Calculated properties

compound & symmetry & system & method & remark & result & lab value \\
\hline
LaPt₄NiGa₂ & R3̄m & - & r²SCAN & - & ρ_calc 13.41 g/cm3; ⟨dNN⟩ 2.617 Å; lattice constant a 4.247 Å; unit-cell parameter c 26.59 Å; average Ni-site bond length (8 nearest neighbors) 2.573 Å & - \\
Ni₆BBi₂ & Fm3̄m & [110] axis strained uniaxially by -1% & r²SCAN & - & ρ_calc 11.07 g/cm3; ⟨dNN⟩ 2.139 Å; distance from boron to the closest atom in its first coordination shell 1.972 Å; longest B–neighbour distance in the first coordination sphere 1.973 Å; average Poisson strain 0.445 % & - \\
La₅V₂O₁₂ & C2/m & magnetic moments reversed on every other (110) plane & r²SCAN & - & ρ_calc 5.759 g/cm3; ⟨dNN⟩ 2.102 Å & - \\
Au₅Ge & R32 & - & PBEsol & - & ρ_calc 17.11 g/cm3; ⟨dNN⟩ 2.872 Å; lattice constant a 4.995 Å; unit-cell parameter c 14.24 Å; average Au-site bond length (12 nearest neighbors) 2.892 Å & - \\
Co₆Mn₅Fe & C2/m & - & PBEsol & doubtful & ρ_calc 9.334 g/cm3; ⟨dNN⟩ 2.409 Å; lattice constant a 8.456 Å; b-axis length 4.841 Å; unit-cell parameter c 7.264 Å; ∠(a, c) of the conventional cell 125.0 deg & - \\
MgCdPb2O4 & Pmm2 & - & r2SCAN+D3(BJ) & - & ρ_calc 7.374 g/cm3; ⟨dNN⟩ 2.120 Å; lattice constant a 3.994 Å; b-axis length 8.320 Å; unit-cell parameter c 4.169 Å; average Pb-site bond length (4 nearest neighbors) 2.344 Å & - \\
Ti₄SnS₇Se₃ & P3m1 & - & r2SCAN+D3(BJ) & - & ρ_calc 4.114 g/cm3; ⟨dNN⟩ 2.476 Å; lattice constant a 3.507 Å; unit-cell parameter c 29.23 Å; average Ti-site bond length (6 nearest neighbors) 2.466 Å & - \\
AgAu₂PdIn₂ & P3m1 & - & r²SCAN & - & ρ_calc 12.72 g/cm3; ⟨dNN⟩ 2.812 Å; lattice constant a 4.631 Å; unit-cell parameter c 5.889 Å; average Pd-site bond length (14 nearest neighbors) 3.053 Å & - \\
LiMgSc₈Cd₂Zn₄ & P2/m & - & r²SCAN & - & ρ_calc 4.514 g/cm3; ⟨dNN⟩ 2.913 Å; lattice constant a 8.405 Å; b-axis length 4.832 Å; unit-cell parameter c 8.443 Å; ∠(a, c) of the conventional cell 109.8 deg & - \\
tungsten & I4/mmm & - & PBEsol & - & ρ_calc 19.06 g/cm3; ⟨dNN⟩ 2.666 Å; lattice constant a 2.666 Å; unit-cell parameter c 4.507 Å; average W-site bond length (12 nearest neighbors) 2.847 Å & W (bcc, Im-3m): density 19.3 g/cm³ (wire) \\
antimony telluride & R3̄c & - & r²SCAN & - & ρ_calc 5.734 g/cm3; ⟨dNN⟩ 3.021 Å; lattice constant a 7.671 Å; unit-cell parameter c 21.36 Å; average Te-site bond length (4 nearest neighbors) 3.082 Å & Sb2Te3 (R-3m): density 6.52 g/cm³ \\
C₄₂H₂₄N₁₆Te₂ & P1̄ & - & r2SCAN+D3(BJ) & - & ρ_calc 1.672 g/cm3; ⟨dNN⟩ 1.194 Å; lattice constant a 6.890 Å; average Te-site bond length (2 nearest neighbors) 1.657 Å & - \\